Simulation summary

compound  symmetry  system  method  remark  result
single cadmium adatom on suspended monolayer GaSe without defects  -  -  RPBE on r2SCAN+rVV10 geometries  the same calculation in r2SCAN+rVV10 missed its lab check  E_ads at the most favorable site, referenced to the isolated atom, positive for binding -0.16 eV; ΔETS for atom permeation, referenced to the gas-phase atom 2.64 eV
Ca-doped polar orthorhombic HfO2 (Pca2₁) with Ca on 6.25% of cation sites and charge-compensating vacancies on 3.12% of O sites  -  (111) film at -2% biaxial strain, one quasi-random Hf30Ca2O62 cell, uniform polarization reversal through the tetragonal structure  LDA  not checked against measurements; the tetragonal structure is distorted  ferroelectric switching barrier 53.0 meV per formula unit; energy offset of the reversed-polarization state from the starting state, without dopant migration 46.1 meV per formula unit; spontaneous polarisation along c, taken as half the switched charge 49.4 μC/cm2
thermal ALD of TiSi2 on Si-terminated C49-TiSi2(021) (axes a < c < b) from Ti(N(CH3)2)3Cp, then SiHCl3, then H2  -  doses: 10 Pa for 2 s then 100 Pa for 10 s then 100 Pa for 10 s, with 5 s purges  a mean-field microkinetic model on optB88-vdW//rev-vdW-DF2 (worse than guessing on published processes)  this model missed its lab check; the model has no sink for the precursor's carbon, so any that stays limits growth; some by-products' volatility is assumed; etching, with solid SiC favoured; that may be false, as this functional puts deposition too far uphill; etching may be this functional's error  net Si deposition per ALD cycle at 400 °C -0.60 atoms/nm²; net Ti deposition per ALD cycle at 400 °C -0.30 atoms/nm²
aqueous-phase Si-N cleavage by HF + HCl in Si(NHSiH3)2(NH2)-NHSiH3 (SiN cluster model)  -  3 further explicit waters, etchant at 1 mol/L, its parts already together, associative path  ωB97M-V/C-PCM//B3LYP-D4  this method missed its lab check  ΔG of the reactant complex vs. separated reactants (25 °C) -41.7 kJ mol⁻¹; free energy of TS1 (Si–F formation with H transfer) relative to the isolated reactants at 25 °C -15.7 kJ mol⁻¹; Gibbs free energy of the first intermediate (adduct) relative to the separated reactants at 25 °C -49.2 kJ mol⁻¹; Gibbs energy ΔG of transition state 2 (transfer of hydrogen) relative to the infinitely separated reactants at 25 °C -50.9 kJ mol⁻¹; free energy of intermediate 2 (an adduct) with respect to the isolated reactants at 25 °C -88.1 kJ mol⁻¹; free energy of adduct intermediate IM3 with respect to the isolated reactants at 25 °C -85.2 kJ mol⁻¹
amorphous phase of In-Ga-Zn-O with 3:2:1 cation stoichiometry  -  Ga atom (bonded to 4 O at 1.82 to 1.91 Å), defect-free, quenched sample 5  r2SCAN with semicore states  such values missed their lab check; a learned potential made the glass  ⁷¹Ga quadrupolar coupling constant C_Q -18.9 MHz
amorphous phase of In-Ga-Zn-O with 3:1:1 cation stoichiometry  -  O atom (neighbours In at 2.11 Å (which has 5 O), In at 2.16 Å (5 O), In at 2.26 Å (5 O), In at 2.52 Å (6 O)), defect-free, quenched sample 8, 1 eV broadening, energy scale calibrated to ZnO's measured peak  r2SCAN with half a core hole  not checked against measurements; a learned potential made the glass  O K-edge XANES peak height (absolute cross section, peak 1 of 3) 1.28 Mb; O K-edge absorption cross section at the 2nd of 3 peaks 0.63 Mb; absolute height of the 3rd of 3 oxygen K-edge absorption peaks 0.95 Mb
monoclinic ZrO2  P21/c  Sn on Zr's site, neutral  PBEsol (partly with r2SCAN force constants) + T-matrix  not checked against measurements; the host's anharmonic force constants fit less well than usual  lowest frequency of resonant phonon scattering, identified from phase shifts, sharp or broad 8.2 THz
GaN  -  nearest-neighbor Ca(Ga)–As(N) pair, in its lowest form at each charge  HSE06  not checked against measurements  minimum eigenvalue of the elastic dipole tensor P(q = +2), electron chemical potential at the VBM (positive for a defect that expands the host) 21.7 eV; intermediate principal value of the elastic dipole tensor (positive = expansive) for charge state +2, Fermi level at the VBM 30.4 eV; largest principal elastic dipole component, q = +2, Fermi level referenced to and set at the VBM (positive sign for lattice dilation) 42.4 eV
α-quartz SiO2  No. 154  nearest-neighbor Na(i)–Mg(Si) pair, charge 0, spin 1/2, about C1 symmetry, nucleus: O with 2 Si at 1.62 Å, 2.6 Å from the atom with the most spin  HSE06  -  ¹⁷O HFC principal value Aii (lowest in magnitude) -2.93 MHz; oxygen-17 hyperfine interaction tensor eigenvalue with the middle absolute value -3.00 MHz; principal component of A(¹⁷O) with the largest absolute value -20.5 MHz; core spin-polarisation contribution to A_iso(¹⁷O) 4.60 MHz
Nb3Al  No. 223  freestanding [100]-oriented nanowire, 0.59 nm in diameter,, 8 atoms per repeat, as Al2Nb6, 300 K, current along the wire  RPBE on rescaled r2SCAN geometries  not checked against measurements; functionals differ widely on its moments  Sharvin conductance at a Fermi-level offset of -0.2 eV 3.07 G₀; Sharvin conductance at a Fermi-level offset of -0.1 eV 3.49 G₀; Sharvin conductance at a Fermi-level offset of +0.1 eV 4.45 G₀; Sharvin conductance at a Fermi-level offset of +0.2 eV 3.56 G₀
monolayer of WS2  -  one impact of a neutral 25 eV Ar atom, incident along the normal, aimed at a point 0.1 Å from the middle of the widest gap between the top atoms, on a line that passes 1.73 Å from S at the top and 1.87 Å from S at the top, slab at 0 K, depths below the host's highest atom, negative above it  r2SCAN molecular dynamics  one trajectory, not a mean  E_kin of the projectile at 1.2 fs 25.02 eV; E_kin of the projectile at 7.1 fs 24.85 eV; E_kin of the projectile at 13.1 fs 23.78 eV; E_kin of the projectile at 19.3 fs 19.95 eV; E_kin of the projectile at 26.5 fs 12.07 eV; E_kin of the projectile at 39.7 fs 3.14 eV
Al2O3-covered, arsenic-terminated In0.5Ga0.5As(001)  -  Al atom (bonded to 1 F at 1.71 Å and 4 O at 1.82 to 2.05 Å; bonded to the added F; 2.2 Å into the amorphous Al2O3 from the interface) at an As dangling bond (backed by one As, one Ga and one In) with added F (charge -1; spin moment 1 μB; 0.2 Å into the In0.5Ga0.5As from the interface) in a stack  r2SCAN ΔSCF on HSE06 geometries  atoms' shifts narrowly missed their lab check; one small model of the interface; the alloy is an ordered stand-in; the mean of any spin-split line; the passivant doesn't stay bonded at the defect; the defect has rebonded away from its first site; the frozen core made Al's shifts 12% off in test molecules  Al 2p CLS vs. mean BE inside defect-free a-Al2O3 -0.88 eV
CH3F on Al/Cu-terminated η2-CuAl(001) (axis setting b < c < a)  -  -  rev-vdW-DF2  this method missed its lab check on binding energies  Gibbs adsorption energy within the harmonic approximation at 200 °C and 10 Pa 0.70 eV; Gibbs adsorption energy within the harmonic approximation at 300 °C and 10 Pa 0.90 eV; Gibbs adsorption energy within the harmonic approximation at 400 °C and 10 Pa 1.11 eV
bare m-HfO2(001) surface  -  O atom (bonded to O, and to 2 Hf of the surface) of intact adsorbed O3, coverage 0.95 per nm²  PBEsol ΔSCF on r2SCAN+rVV10 geometries  not checked against measurements; the surface is metastable, as it has a lower form; at best metastable, as a reacted form is lower; a bond of the surface opens; less sure, as electrons probably drifted into a level that the hole pulls down  O 1s binding energy shift relative to O bonded to O in gas-phase O3 -4.29 eV
RuSi  No. 221  Fe interstitial migration  r2SCAN  -  QB(Fe, TS) from Bader charge analysis -0.67 e; transition-state iron magnetic moment 0.97 Bohr magnetons; saddle-point relaxation volume 20.7 Å3; d_min(Fe-Si) at the TS 1.99 Å; d_min(Fe-Ru) at the TS 2.13 Å
vacant O site in amorphous In–Ga–Zn oxide (In:Ga:Zn = 5:1:3)  -  21 sampled sites that can trap electrons, Fermi level at the conduction band minimum  r2SCAN  a learned potential made the glass; not checked against measurements  fraction of sites for which q = +2 is the stable charge state 100 %
reaction Ni(CH3CH(CH2)NCHCHNCH(CH3)CH3)(iPr-dad)* → Ni(iPr-dad)* + CH3CH(CH2)NCHCHNCH(CH3)CH3* on Al-terminated NiAl(100)  -  iPr-dad: 1,4-diisopropyl-1,4-diazabutadiene  RPBE//rev-vdW-DF2  this method puts whole depositions too far uphill  reaction energy E_rxn, non-interacting separate adsorbates -1.66 eV
aqueous conversion of [Sn(C2H3O2)2(H2O)2] (distorted seesaw, singlet, ligand bound by 2 carboxyl O) to [Sn(C2H3O2)2] (pyramidal, with the ion at the apex, singlet, ligand bound by 4 carboxyl O)  -  balanced by liquid water; ligand, in any protonation state: acetate  ωB97M-V/SMD//B3LYP-D4 with no outer waters  not checked against measurements  standard free energy change ΔG° at 25 °C -15.4 kJ mol⁻¹
2H-MoSe2 (P63/mmc) with V on 4.17% of the Mo sites (6.7×10²⁰ cm⁻³)  -  bulk layered crystal, periodic array of neutral dopants, at the undoped r2SCAN+rVV10 lattice, no spin-orbit coupling  LAK on r2SCAN+rVV10 geometries  the same calculation in HSE06 missed its lab check  calculated host band gap change from the same number of free holes alone (jellium countercharge, no dopant atoms) 0.002 eV
rutile TiO2  No. 136  Os(Ti), net spin 3 μB at charge +1 and 2 μB at charge 0  HSE06  depends on the cell's size; the host also self-traps holes; such values missed their lab check  emission FWHM at 0 K for hole capture in charge state 0 0.50 eV
reaction Sc(MeCp)3* → Sc(cyclo[C(CH2)CHCHCHCH])(MeCp)2* + H* on Al/Sc-terminated Al3Sc(111) precovered with 2.0 (MeCp) per nm²  -  2.03 nm² cell  RPBE//rev-vdW-DF2  the surface itself rearranges; the reactant is unbound in this method, so this means little  activation energy from the adsorbed reactant 1.01 eV
aqueous cleavage of the Si-O bond of SiF-O at a corner of the prism Si6O9, on the edge between its two triangles, whose other corners bear H (a cluster model of SiO2) by F⁻  -  3 further explicit waters, etchant at 1 mol/L, associative path  r2SCAN-D4/SMD//B3LYP-D4  this method missed its lab check; the change with temperature is unreliable  log10(k_Eyring/s⁻¹) per bond at 80 °C with 1 mol/L etchant 5.6
the reaction NbBr5* → NbBr4* + Br* on Si-terminated NbSi2(10-12) precovered with 9.8 H per nm²  -  1.53 nm² cell  optB88-vdW//rev-vdW-DF2  the same calculation in rev-vdW-DF2 missed its lab check on clean surfaces' barriers; the surface itself rearranges; the layer rearranges into a higher form than its reference, and a lower one may exist  Ea,app (from the gas-phase reactant) -1.26 eV; coverage-induced shift of the transition-state energy from its clean-surface value, both relative to the gas phase 1.34 eV
gas-phase dissociative electron attachment e⁻ + Co(acac)(C4H6) → Co(C4H6)⁻ + acac  -  acac: acetylacetonato, ligand: butadiene  B2GP-PLYP-D3(BJ)//ωB97X-D3(BJ)  not checked against measurements; a ground state's spin is unsure  Eth (thermochemical, 0 K) 4.00 eV